Relaxed structures from a DFT study of these cases:
- the reaction Ga* + CO(g) → Ga(CO)* at a top Ga atom (originally bonded to 5 F) on GaF3(01-12) at its fivefold site
- the reaction Ga(CO)* + 3 F* → Ga vacancy + GaF3(CO)(g) at a top Ga atom (originally bonded to 5 F) on GaF3(01-12) at its fivefold site
- the reaction Ga* + 3 F* → Ga vacancy + GaF3(g) at a top Ga atom (originally bonded to 5 F) on GaF3(01-12) at its fivefold site
- the reaction Ga* + 3 F* + CO(g) → Ga vacancy + GaF3(CO)(g) at a top Ga atom (originally bonded to 5 F) on GaF3(01-12) at its fivefold site
- the vacancy left by removing a top Ga atom (originally bonded to 5 F) and 3 F on GaF3(01-12) at its fivefold site
- the etch reaction GaF3(s) + CO(g) → GaF3(CO)(g) of bulk GaF3 (R-3c)
- a top Ga atom (originally bonded to 5 F) carrying 1 CO on GaF3(01-12) at its fivefold site

They can include metastable forms and reference structures, such as a clean host or a free molecule. Learned potentials proposed many of the starting structures, and made any amorphous part.

A slab (CF144Ga48O), relaxed in r2SCAN+rVV10 with the first 56 atoms held:
194
Lattice="14.2072 0 0 0.9766 14.1736 0 0 0 30" pbc="T T F"
F 6.819 0.623 6
F 13.922 0.623 6
F 3.511 4.167 6.001
F 10.614 4.166 6
F 7.306 7.71 6
F 14.411 7.71 6
F 3.999 11.253 6
F 11.103 11.253 6
F 2.131 0.551 7.268
F 9.235 0.551 7.268
F 4.355 1.89 7.332
F 11.459 1.89 7.331
F 5.927 4.095 7.269
F 13.031 4.095 7.268
F 1.047 5.433 7.332
F 8.151 5.433 7.331
F 2.62 7.638 7.269
F 9.723 7.638 7.268
F 4.843 8.977 7.332
F 11.947 8.977 7.331
F 6.415 11.182 7.269
F 13.519 11.181 7.269
F 1.536 12.52 7.332
F 8.639 12.52 7.331
Ga 0.254 0.226 7.605
Ga 7.357 0.226 7.605
Ga 4.05 3.77 7.606
Ga 11.153 3.77 7.605
Ga 0.742 7.313 7.606
Ga 7.846 7.313 7.605
Ga 4.538 10.857 7.606
Ga 11.642 10.857 7.605
Ga 3.792 0.278 8.02
Ga 10.896 0.278 8.02
Ga 0.484 3.821 8.02
Ga 7.588 3.821 8.02
Ga 4.28 7.365 8.02
Ga 11.384 7.365 8.02
Ga 0.973 10.908 8.02
Ga 8.076 10.908 8.02
F 7.137 2.047 8.249
F 14.241 2.047 8.249
F 2.252 3.317 8.225
F 9.355 3.317 8.225
F 3.829 5.591 8.25
F 10.933 5.591 8.249
F 6.048 6.86 8.226
F 13.151 6.86 8.225
F 7.626 9.134 8.249
F 14.729 9.134 8.25
F 2.74 10.403 8.226
F 9.844 10.403 8.225
F 4.318 12.678 8.249
F 11.421 12.678 8.249
F 6.536 13.947 8.225
F 13.639 13.947 8.225
F 4.577 3.44 9.46
F 11.673 3.446 9.465
F 1.241 7.014 9.494
F 8.372 6.991 9.464
F 5.062 10.534 9.465
F 12.162 10.536 9.467
F 1.75 14.073 9.464
F 8.855 14.077 9.466
F 3.418 0.876 9.711
F 10.522 0.878 9.711
F 7.218 4.422 9.711
F 14.312 4.419 9.706
F 3.915 7.974 9.707
F 11.023 7.968 9.712
F 7.704 11.509 9.711
F 14.808 11.499 9.714
F 2.464 4.418 10.848
F 6.266 7.976 10.849
F 5.769 0.884 10.86
F 12.871 0.887 10.862
F 1.012 2.233 10.858
F 8.119 2.243 10.875
F 9.566 4.43 10.863
F 4.828 5.779 10.858
F 11.913 5.786 10.873
F 13.372 7.981 10.917
F 1.505 9.321 10.919
F 8.608 9.331 10.876
F 2.951 11.512 10.858
F 10.052 11.52 10.86
F 5.297 12.871 10.877
F 12.4 12.874 10.876
Ga 0.468 0.463 11.217
Ga 7.573 0.467 11.217
Ga 4.268 4.009 11.208
Ga 11.372 4.011 11.217
Ga 8.064 7.554 11.217
Ga 4.753 11.092 11.218
Ga 11.856 11.097 11.221
Ga 0.966 7.545 11.288
Ga 4.025 0.471 11.479
Ga 11.129 0.473 11.481
Ga 0.719 4.005 11.466
Ga 7.824 4.017 11.481
Ga 4.524 7.553 11.467
Ga 11.621 7.562 11.482
Ga 1.206 11.099 11.484
Ga 8.311 11.104 11.48
F 2.216 0.052 11.83
F 9.32 0.053 11.829
F 3.736 2.3 11.835
F 10.834 2.301 11.839
F 6.015 3.593 11.826
F 13.116 3.586 11.824
F 0.416 5.818 11.84
F 7.531 5.845 11.841
F 2.733 7.098 11.806
F 9.809 7.139 11.825
F 4.234 9.381 11.844
F 11.315 9.392 11.84
F 6.503 10.683 11.828
F 13.602 10.687 11.835
F 0.91 12.932 11.835
F 8.017 12.932 11.84
F 0.102 1.103 12.989
F 7.205 1.104 12.987
F 3.899 4.647 12.973
F 11.005 4.645 12.988
F 7.697 8.19 12.991
F 4.389 11.731 12.989
F 11.482 11.74 12.988
F 0.667 8.116 13.08
F 4.56 0.128 13.236
F 11.669 0.134 13.238
F 1.256 3.616 13.212
F 8.362 3.679 13.238
F 5.105 7.208 13.211
F 12.134 7.211 13.237
F 1.76 10.795 13.233
F 8.845 10.763 13.238
F 6.276 4.575 14.445
F 1.569 5.922 14.359
F 3.012 8.121 14.35
F 13.858 11.679 14.444
F 2.479 1.036 14.461
F 9.58 1.025 14.451
F 4.875 2.435 14.451
F 11.953 2.441 14.475
F 13.38 4.549 14.477
F 8.636 5.987 14.497
F 10.062 8.108 14.466
F 5.359 9.536 14.512
F 12.437 9.535 14.473
F 6.76 11.663 14.451
F 2.04 13.086 14.484
F 9.143 13.069 14.475
Ga 0.677 0.708 14.681
Ga 7.78 0.693 14.675
Ga 4.479 4.229 14.657
Ga 11.57 4.238 14.679
Ga 8.26 7.786 14.684
Ga 4.958 11.338 14.68
Ga 12.062 11.33 14.675
Ga 1.248 7.714 14.834
Ga 0.994 4.217 15.046
Ga 4.763 7.764 15.047
Ga 4.285 0.684 15.092
Ga 11.381 0.677 15.096
Ga 8.071 4.215 15.099
Ga 11.875 7.764 15.088
Ga 1.453 11.317 15.084
Ga 8.563 11.31 15.095
F 13.699 7.301 15.337
F 6.137 0.238 15.369
F 13.24 0.261 15.379
F 0.525 2.386 15.448
F 7.616 2.365 15.432
F 2.844 3.761 15.357
F 9.922 3.784 15.374
F 4.298 5.907 15.408
F 11.407 5.905 15.439
F 6.607 7.348 15.388
F 0.991 9.491 15.388
F 8.105 9.46 15.439
F 3.319 10.883 15.378
F 10.415 10.881 15.375
F 4.802 13.012 15.442
F 11.902 13.004 15.438
F 11.024 1.246 16.702
F 3.95 1.27 16.696
F 7.692 4.761 16.707
F 0.723 4.874 16.651
F 4.291 8.254 16.663
F 11.527 8.322 16.701
F 1.108 11.876 16.698
F 8.198 11.87 16.701
C 1.768 7.308 16.926
O 1.909 7.187 18.026
